F2Ga2Mg6O18Sb2Zn5 [I-4, No. 82], ion: Mn2+ by r²SCAN+U, scaled to measurement -> photoluminescence (PL) emission energy of divalent manganese from r2SCAN with a Hubbard U correction 2.54 eV
double perovskite Ba2MgO6Te by r²SCAN+U, scaled to measurement -> photoluminescence (PL) emission energy of divalent manganese from r2SCAN with a Hubbard U correction 2.25 eV
Tm3Al5O12 (thulium aluminum garnet) [Ia-3d, No. 230], (110) surface plane by r2SCAN -> surface energy 2.39 J/m²
GdGe14NaO48Ti16 [R3, No. 146] by r²SCAN+U+rVV10 -> shear modulus μ 29 GPa, modulus of elasticity 74 GPa
C3N3Ta5(13-3) [C2/m, No. 12] by PBEsol -> surface energy 1.55 J/m²
SrY2Zr6N9 [R-3m] by r2SCAN -> incompressibility 214 GPa
CoPt3Cu2 [P4/mmm] by r2SCAN -> mean atomic volume 13.4 Å^3/atom
RbScTe2 [I4/mcm, No. 140] by r²SCAN+rVV10 -> net magnetic moment μ 0.00 Bohr magnetons per atom
β-molybdenum disilicide by r²SCAN+rVV10 -> Wulff shape elongation 1, degree of flatness of the equilibrium particle shape 1, percentage of total facet area from the dominant form in the equilibrium morphology 46 %, Wulff-averaged surface energy 2.41 J/m², formation energy of a 5-nanometer particle -0.219 eV/atom, Wadell sphericity of the Wulff polyhedron 0.97
Hg3Ir3Pd2Te6 [Cmcm, No. 63] by r2SCAN -> mean atomic volume 24.2 Å^3/atom
W2CoB2 [Immm] by r2SCAN -> net magnetic moment μ 0.00 Bohr magnetons per atom
InCl (indium(I) chloride) [Ibam, No. 72] by r²SCAN+rVV10 -> E_form -0.98 eV/atom; vs observed: InCl (cubic, P213): formation enthalpy = -186.2 kJ/mol (298 K)